DFT results

W3MoS4Se4 (space group Pmm2), Sb substituting for Se (site 1 of 2), 1 in 8 by rev-vdW-DF2 => a-axis length 3.233 Å, cell parameter along the b axis 12.94 Å, length of lattice vector c 5.601 Å, mean dopant-site bond length (CN = 3) 2.787 Å, change in average atomic volume 1.609 %
Co2Fe3 (space group #69) by EAM (force field) => G_VRH 70.61 GPa, Hill Young's modulus E_H 187.8 GPa, ν_H 0.330, polycrystalline P-wave velocity 5.788 km s⁻¹, polycrystalline transverse sound velocity 2.918 km s⁻¹, θ_D from elastic constants 432.4 K
ruthenium, (0001)-oriented slab, approximately 9 Å thick, with Pt on the outermost Ru sites by DFT (PBE) => electron work function 5.4 eV
(110)-oriented NiCoB surface (space group #69), 5.4 Å thin film by DFT (PBE) => ⟨d_NN⟩ 2.032 Å, height difference between the highest and lowest nuclei in the film 4.691 Å, separation of the closest pair of atoms 1.986 Å
Al3Ga2As4Sb (space group #160) by PET-OMAD-S (machine-learned potential) => G_VRH 33.17 GPa, Hill Young's modulus E_H 84.06 GPa, elastic stiffness coefficient c11 108.0 GPa, elastic stiffness coefficient c12 37.10 GPa, elastic stiffness coefficient c13 31.91 GPa, elastic stiffness coefficient c33 123.6 GPa
Ni2B (space group I4/mcm), (100) surface, 9.9 Å film by DFT (r2SCAN) => specific surface energy 3.0 J/m²
(110)-oriented AlCoNi surface (space group #216), 3.9 Å thin film by DFT (PBE) => specific surface energy 1.4 J/m²
HfTaTe4 (space group P2/m) by PBE+D3(BJ) => calculated electronic band gap 0.0 eV